First-principles data

[r²SCAN and r²SCAN+rVV10] Sr4OCl6 (strontium oxide chloride) (P63mc): maximum Pockels coefficient r_max = 0.48 pm/V, maximum n³r = 2.42 pm/V, highest n³r normalized by the relative permittivity in the field direction = 0.32 pm/V
[r²SCAN and r²SCAN+rVV10] TiP2S6 (Fdd2): maximum Pockels coefficient r_max = 9.17 pm/V, maximum n³r = 171 pm/V, highest n³r normalized by the relative permittivity in the field direction = 12.6 pm/V
[r²SCAN and r²SCAN+rVV10] C5H8LiNO4 (P1): maximum Pockels coefficient r_max = 2.37 pm/V, maximum n³r = 9.79 pm/V, highest n³r normalized by the relative permittivity in the field direction = 2.19 pm/V
[r²SCAN and r²SCAN+rVV10] Cd4TeSe2S (I-42m): maximum Pockels coefficient r_max = 4.62 pm/V, maximum n³r = 77.9 pm/V, highest n³r normalized by the relative permittivity in the field direction = 7.79 pm/V
[r²SCAN] half-Heusler VCoGe: maximum Pockels coefficient r_max = 2.03 pm/V, maximum n³r = 253 pm/V, highest n³r normalized by the relative permittivity in the field direction = 6.32 pm/V, optical index n = 4.994
[r²SCAN] CaSiN2 (I-42d): maximum Pockels coefficient r_max = 3.13 pm/V, maximum n³r = 31.8 pm/V, highest n³r normalized by the relative permittivity in the field direction = 1.81 pm/V
[r²SCAN] CuGaGeS4 (I-4): maximum Pockels coefficient r_max = 3.04 pm/V, maximum n³r = 56.8 pm/V, highest n³r normalized by the relative permittivity in the field direction = 5.96 pm/V
[r²SCAN] Ca2In2O5 (Ima2): maximum Pockels coefficient r_max = 2.51 pm/V, maximum n³r = 19.4 pm/V, highest n³r normalized by the relative permittivity in the field direction = 1.42 pm/V
[r²SCAN] Y2Ag2Se3S (Cm): maximum Pockels coefficient r_max = 1.94 pm/V, maximum n³r = 37.7 pm/V, highest n³r normalized by the relative permittivity in the field direction = 2.25 pm/V
[r²SCAN] matteuccite (NaHSO4·H2O): maximum Pockels coefficient r_max = 2.73 pm/V, maximum n³r = 8.77 pm/V, highest n³r normalized by the relative permittivity in the field direction = 1.48 pm/V
[r²SCAN] Pr3WO6(BO3) (P63): maximum Pockels coefficient r_max = 2.35 pm/V, maximum n³r = 20.2 pm/V, highest n³r normalized by the relative permittivity in the field direction = 1.21 pm/V
[r²SCAN] NaPO3NH3 (sodium hydrogen phosphoramidate) (P63): maximum Pockels coefficient r_max = 2.19 pm/V, maximum n³r = 8.12 pm/V, highest n³r normalized by the relative permittivity in the field direction = 1.59 pm/V
[r²SCAN and r²SCAN+rVV10] TlSmP2Se6 (P21): maximum Pockels coefficient r_max = 4.01 pm/V, maximum n³r = 79.9 pm/V, highest n³r normalized by the relative permittivity in the field direction = 6.88 pm/V
[r²SCAN] SrTa4O11 (P6322): maximum Pockels coefficient r_max = 0.84 pm/V, maximum n³r = 8.85 pm/V, highest n³r normalized by the relative permittivity in the field direction = 0.25 pm/V
[r²SCAN] Cu2InBS4 (I-4): maximum Pockels coefficient r_max = 3.91 pm/V, maximum n³r = 84.0 pm/V, highest n³r normalized by the relative permittivity in the field direction = 8.18 pm/V
[r²SCAN and r²SCAN+rVV10] GaGeAsS (P3m1): maximum Pockels coefficient r_max = 1.77 pm/V, maximum n³r = 38.8 pm/V, highest n³r normalized by the relative permittivity in the field direction = 4.32 pm/V
[r²SCAN] RbBrO3 (rubidium bromate) (R3m): maximum Pockels coefficient r_max = 2.65 pm/V, maximum n³r = 10.1 pm/V, highest n³r normalized by the relative permittivity in the field direction = 1.86 pm/V
[r²SCAN] CaBiO3 (R3): maximum Pockels coefficient r_max = 7.35 pm/V, maximum n³r = 74.8 pm/V, highest n³r normalized by the relative permittivity in the field direction = 4.18 pm/V
[r²SCAN] Zn4O3S (I-42m): maximum Pockels coefficient r_max = 3.14 pm/V, maximum n³r = 34.1 pm/V, highest n³r normalized by the relative permittivity in the field direction = 3.50 pm/V
[r²SCAN and r²SCAN+rVV10] MgCd3Te4 (P-43m): maximum Pockels coefficient r_max = 5.28 pm/V, maximum n³r = 91.4 pm/V, highest n³r normalized by the relative permittivity in the field direction = 9.65 pm/V, optical index n = 2.587
[r²SCAN] HfZrSi2O8 (I-4m2): maximum Pockels coefficient r_max = 0.16 pm/V, maximum n³r = 1.23 pm/V, highest n³r normalized by the relative permittivity in the field direction = 0.10 pm/V
[r²SCAN] RhPSe (P213): maximum Pockels coefficient r_max = 0.13 pm/V, maximum n³r = 9.29 pm/V, highest n³r normalized by the relative permittivity in the field direction = 0.45 pm/V, optical index n = 4.166
[r²SCAN] Ga7BN8 (Cm): maximum Pockels coefficient r_max = 0.74 pm/V, maximum n³r = 9.61 pm/V, highest n³r normalized by the relative permittivity in the field direction = 0.90 pm/V
[r²SCAN] GaTiSbO6 (P42nm): maximum Pockels coefficient r_max = 1.87 pm/V, maximum n³r = 23.2 pm/V, highest n³r normalized by the relative permittivity in the field direction = 1.09 pm/V